Q: What does rev-vdW-DF2 give for surface-bound SiBr3 on (210)-oriented TiSi (silicon termination, axial lengths b < c < a) (remark: some starts fell apart, so it may be short-lived)?
A: The shortest bond from adsorbate Br to surface Ti is 2.66 Å, the shortest bond from adsorbate Si to surface Ti is 2.49 Å and the longest Br-Si bond length within the adsorbate is 2.48 Å.

Q: What does PBEsol ΔSCF on r²SCAN geometries give for a Si atom (bonded to 4 O at 1.61 to 1.68 Å; 4.5 Å into the amorphous SiO2 from the electrode's outer plane) in a stack of amorphous SiO2 sandwiched between Mo(110) electrodes with 1.8 additional O atoms/nm² (remark: atoms' shifts narrowly missed their lab check; one small model of the interface; the stack has a lower, rebuilt form; the oxide's binding energies are probably too high)?
A: The core-level Si 2p binding energy (from the Fermi level, calibrated to one measured line) is 103.45 eV.

Task: estimate the HSE06 on r²SCAN+rVV10 geometries result for rock salt AlN with Mg on 8.33% of the cation sites and O on 8.33% of the anion sites (stress-free, one quasi-random Al44Mg4N44O4 cell) (remark: the same calculation in r2SCAN+rVV10 missed its lab check).
Answer: energy relative to the wurtzite phase 247.1 meV per formula unit

Q: What does HSE06 on r²SCAN geometries give for an O atom (bonded to 2 In, 1 Ga and 1 Zn; 3.68 Å from the defect) at an O vacancy (charge +2; the missing O was bonded to 1 Ga and 3 Zn; nearest metals Zn at 2.1 Å, Zn at 2.1 Å, Ga at 2.1 Å, Zn at 2.3 Å and Ga at 3.1 Å) in InGaZnO4 in the amorphous phase (remark: such values missed their lab check; a learned potential made the glass)?
A: The quadrupole coupling C_Q of ¹⁷O is -3.28 MHz.

Task: estimate the B2GP-PLYP-D3(BJ)//ωB97X-D3(BJ) result for gaseous Bi(SiH3)2 (name: bis(silyl)bismuth) (remark: not checked against measurements).
Answer: vertical ionization energy 7.67 eV, adiabatic ionization energy 7.44 eV, vertical electron affinity 1.71 eV, adiabatic electron affinity 1.85 eV and anion vertical detachment energy 2.00 eV

Task: estimate the LC-ωPBE-D3(BJ)/SMD//B3LYP-D4 result for the aqueous cleavage of the Si-O bond of C6H18O3Si3 (SMILES C[Si]1(C)O[Si](C)(C)[O:2][Si:1](C)(C)O1, between its mapped atoms) by OH⁻ (3 additional explicit H₂O, etchant at 1 mol L⁻¹, associative reaction path) (remark: this method missed its lab check; the change with temperature is unreliable).
Answer: log10 of the Eyring rate per bond in s⁻¹ (80 °C, 1 mol/L of etchant) 0.4

Task: estimate the unimolecular rate theory on ωB97M-V//PBE0-D3(BJ) result for gaseous WI3 (10 Pa in 100 Pa N2) (remark: this method missed its lab check on main-group rates).
Answer: log10 of an upper bound on the total one-step unimolecular decomposition rate in s⁻¹ (100 °C) -24.7, log10 of an upper bound on the total one-step unimolecular decomposition rate in s⁻¹ (200 °C) -17.0, log10 of an upper bound on the total one-step unimolecular decomposition rate in s⁻¹ (300 °C) -12.0, log10 of an upper bound on the total one-step unimolecular decomposition rate in s⁻¹ (400 °C) -8.6 and temperature at which an upper bound on the total one-step unimolecular decomposition rate reaches 0.01 s⁻¹ 760 °C

Q: What does r²SCAN+rVV10 give for the reaction Al-O + H2O → Al-OH + H-O of one molecule with one Al-O bond in Al3O3N glass (at one 1.77 Å bond picked for a low product, with the attacked Al bonded to 3 O and 1 N, and the leaving O to 3 Al at angles of 92° and 134° to the bond) (remark: this method missed its lab check on reaction energies; a learned potential made the glass; other bonds change too; the search is unsure in glasses with a metal; the molecule splits at another bond first)?
A: The reaction energy (from the free gas and the empty glass, negative if favourable) is -1.03 eV.

Q: What does DD-r²SCAN give for H at an interstitial site paired with the S vacancy (H_i–V_S) in zinc-blende ZnS (global-minimum configuration found for each charge state) (remark: the pair may not be bound; not checked against measurements)?
A: The relaxation volume (charge +3, Fermi level at the valence band top) is 36.4 Å³, the relaxation volume (charge +3, Fermi level at the conduction band bottom) is 66.0 Å³, the slope of the formation energy with tensile biaxial strain in the (001) plane (charge +3, Fermi level at the valence band top, minimum over orientations) is -154 meV/%, the slope of the formation energy with tensile biaxial strain in the (001) plane (charge +3, Fermi level at the valence band top, maximum over orientations) is -129 meV/%, the slope of the formation energy with tensile strain under uniaxial stress along [110] (charge +3, Fermi level at the valence band top, minimum over orientations) is -83 meV/% and the slope of the formation energy with tensile strain under uniaxial stress along [110] (charge +3, Fermi level at the valence band top, maximum over orientations) is -59 meV/%.

Q: What does HSE06 + Boltzmann transport with a constant mean free path give for LaRh2P2 in P4/nmm (relaxed using the r2SCAN functional) (remark: not checked against measurements)?
A: The transverse orbital magnetoresistance Δρ/ρ (averaged over three axes, with field times mean free path at 100 T nm) is 1.5 %, the transverse orbital magnetoresistance Δρ/ρ (averaged over three axes, with field times mean free path at 1000 T nm) is 39 %, the longitudinal orbital magnetoresistance Δρ/ρ (averaged over three axes, with field times mean free path at 100 T nm) is 1.0 % and the longitudinal orbital magnetoresistance Δρ/ρ (averaged over three axes, with field times mean free path at 1000 T nm) is 19 %.

Q: What does DFT-r2SCAN give for Nb (bcc) sigma-5 (310)[001] symmetric tilt boundary containing Co (energetically preferred site, 0.86 nm² of boundary area per solute atom) (remark: the two sides sheared, so it depends on the coverage)?
A: The shortest Co-Nb distance from the solute is 2.44 Å, the Bader charge of the Co solute is -1.30 e, the Hirshfeld magnetic moment of the Co solute is 0.00 μB and the Voronoi volume of the Co solute is 14.4 Å³.

Task: estimate the HSE06 on r²SCAN geometries result for a Zn atom (bonded to 4 O; 3.86 Å from the defect) at an O vacancy (charge +2; the missing O was bonded to 3 In and 1 Zn; nearest metals In at 2.4 Å, In at 2.5 Å, Zn at 2.7 Å, In at 2.9 Å and Zn at 3.1 Å) in In-Ga-Zn oxide (amorphous, 5:1:6 metal atomic ratio) (remark: such values missed their lab check; a learned potential made the glass).
Answer: quadrupole coupling C_Q of ⁶⁷Zn -13.4 MHz

Q: What does transition-state theory on CCSD(T)//PBE0-D3(BJ) give for the gas-phase reaction GaMe2(OiPr) + H2O → GaMe(OH)(OiPr) + CH4 (remark: not checked against measurements; the barrier from the reactants' complex may be much higher)?
A: The log10 of the rate per molecule in s⁻¹ under 100 Pa of the co-reactant (200 °C) is -5.7, the log10 of the rate per molecule in s⁻¹ under 100 Pa of the co-reactant (300 °C) is -4.3 and the log10 of the rate per molecule in s⁻¹ under 100 Pa of the co-reactant (400 °C) is -3.3.

Q: What does rev-vdW-DF2 with spin-orbit coupling give for a 5-layer stack of WS2 in AbA BcB AbA BcB CbC stacking (sites lettered from the bottom, anions in capitals) (remark: not checked against measurements)?
A: The conduction band minimum relative to the vacuum above (at 0.53 of the way from Γ to K) is -4.418 eV, the share of the conduction band minimum on layer 1 from the bottom is 12 %, the share of the conduction band minimum on layer 2 from the bottom is 23 %, the share of the conduction band minimum on layer 3 from the bottom is 41 %, the share of the conduction band minimum on layer 4 from the bottom is 20 % and the share of the conduction band minimum on layer 5 from the bottom is 4 %.

Q: What does transition-state theory on optB88-vdW//r²SCAN+rVV10 give for the reaction O-[C4H12NSi]* + RuCp2 → O-Ru(C5H5)* + [C4H12NSi]C5H5 (RuCp2 = bis(cyclopentadienyl)ruthenium) at a full inhibitor layer of bis(dimethylamino)dimethylsilane (bound by SiMe2(NMe2)2 + H* → SiC4H12N* + C2H7N; 2.1 per nm²), less one molecule per cell, on amorphous SiO2 film surface with an areal OH density of 4.1/nm² (lateral cell area 1.45 nm², under 10 Pa of gas) (remark: not checked against measurements; a higher saddle may lie on the way; from a constrained structure, not a true saddle; one patch of a glass that a learned potential made; the reference layer relaxed to a lower form; the slab has a lower form; with estimated vibrations)?
A: The log10 of the rate constant of the reaction from the adsorbed state in s⁻¹ (250 °C) is -23.0.

Task: estimate the LAK on r²SCAN geometries result for an O atom (bonded to 3 In; 3.52 Å from the defect) at an O vacancy (charge 0; the missing O was bonded to 3 In and 1 Ga; nearest metals In at 2.1 Å, In at 2.1 Å, Ga at 2.2 Å, In at 2.4 Å and In at 2.6 Å) in amorphous In-Ga-Zn oxide (In:Ga:Zn = 3:1:1) (remark: such values missed their lab check; a learned potential made the glass; it may ionize in a larger cell).
Answer: quadrupole coupling C_Q of ¹⁷O 4.66 MHz

Q: What does rev-vdW-DF2 give for Ga in place of one Si atom 4.5 Å below the Si-terminated hexagonal MoSi2(10-11) surface (remark: this method missed its lab check on pure metals)?
A: The substitution energy (Ga taken from gaseous GaH3 minus 3/2 H2, Si returned to solid Si) is -1.00 eV.

Task: estimate the rev-vdW-DF2 result for the reaction HCOOH* → HCOO* + H* on Mo(321) (remark: this method missed its lab check).
Answer: activation barrier from the adsorbed reactant 0.60 eV and energy of the transition state relative to the gas-phase reactant -1.16 eV

Task: estimate the PBEsol on r²SCAN+rVV10 geometries result for substitutional N on the O site at the 180° (11-20) domain wall of LiNbO3 (R3c) (Y-wall geometry, charge state -1, defect at (0.625, 0.875, 0.25) in the paraelectric parent's rhombohedral setting, one defect per 82 Å² of wall area) (remark: not checked against measurements; the two domains differ here, though by symmetry they shouldn't; uncorrected for its images' field, which can attract the wall).
Answer: binding energy to the wall (positive if they attract) -0.013 eV and size of its energy difference between the two domains 0.032 eV

Task: estimate the RPBE-D3//r²SCAN+rVV10 result for Pt(MeCp)Me3 adsorbed on AlN(0001), with NH2 on three in four of the top Al atoms and NH3 on the rest (1.00 intact molecules per nm²) (remark: not checked against measurements; the slab has an unscreened polarization field).
Answer: adsorption energy (negative if bound) -0.64 eV

Q: What does LAK + Landauer transport give for the Σ5 (210)[001] symmetric tilt grain boundary in bcc Ta (remark: the same calculation in r2SCAN missed its lab check; may include another fault beside the boundary; may depend on the cell's size)?
A: The specific resistance is 1.37 fΩ m², the mean electron reflection probability is 69.4 % and the Landauer conductance per area is 0.5075 ×10¹⁵ S/m².

Q: What does ωB97M-V//ωB97X-D3(BJ) give for the gas-phase reaction Hf(CH3O)(MeCp)2(CH3) + C6H5OH → Hf(OC6H5)(CH3O)(MeCp)2 + CH4 (second reactant: a molecular model of a phenolic hydroxyl; surface modeled: an oxidised carbon mask, or a resist) (remark: not checked against measurements)?
A: The reaction enthalpy at 298 K is -177.0 kJ/mol, the Gibbs energy of reaction at 100 °C and 1 bar is -159.8 kJ/mol, the Gibbs energy of reaction at 200 °C and 1 bar is -153.8 kJ/mol, the Gibbs energy of reaction at 300 °C and 1 bar is -147.5 kJ/mol and the Gibbs energy of reaction at 400 °C and 1 bar is -140.9 kJ/mol.

Task: estimate the transition-state theory on ωB97M-V//PBE0-D3(BJ) result for the gas-phase reaction Si2H6 + NH3 → SiH3(NH2) + SiH4 (remark: not checked against measurements; the barrier from the reactants' complex may be much higher).
Answer: log10 of the rate per molecule in s⁻¹ under 100 Pa of the co-reactant (200 °C) -13.9, log10 of the rate per molecule in s⁻¹ under 100 Pa of the co-reactant (300 °C) -10.9 and log10 of the rate per molecule in s⁻¹ under 100 Pa of the co-reactant (400 °C) -8.7

Task: estimate the DFT-PBEsol result for the W adatom on bcc W(310) (in a larger cell of 156 sites, ideal cut) (remark: not checked against measurements).
Answer: formation energy (against the bulk) 0.29 eV